DFT results

SnSi11 (space group Cm), +1.5% biaxial strain in the (001) plane by GGA-PBEsol -> a-axis lattice constant 20.61 Å, b lattice parameter 3.964 Å, cell length c 6.724 Å, mass density 2.755 g cm⁻³, mean nearest-neighbour (NN) spacing 2.377 Å, minimum first-shell coordination distance d<sub>min</sub> of Sn 2.511 Å